First-principles data

A pair made of Si replacing Hf and the O self-interstitial in monoclinic hafnium(IV) oxide (P2_1/c, monoclinic) (charge +1, spin 1/2, about C1 symmetry, nucleus: Hf with 7 O at 2.05 to 2.21 Å, 2.98 Å from the atom with the most spin) was studied in PBEsol on HSE06 geometries (remark: the isotropic part lacks core polarization), where its ¹⁷⁷Hf isotropic hyperfine parameter a_iso equals 7.84 MHz and its dipolar ¹⁷⁷Hf hyperfine coupling constant T (A∥ = a_iso + 2T) equals 1.69 MHz.